DFT results

Formula, System, Theory, Remark, Activation barrier from the adsorbed reactant [eV]
the reaction RuO(tmm)* → Ru(tmm)* + O* on Ru(10-11), tmm: trimethylenemethane, optB88-vdW//rev-vdW-DF2, the same calculation in rev-vdW-DF2 missed its lab check, 0.57
the reaction SiHN(CH3)2* → N(CH3)2* + SiH* on Mo(111), -, r2SCAN+rVV10//rev-vdW-DF2, the same calculation in rev-vdW-DF2 missed its lab check, 0.56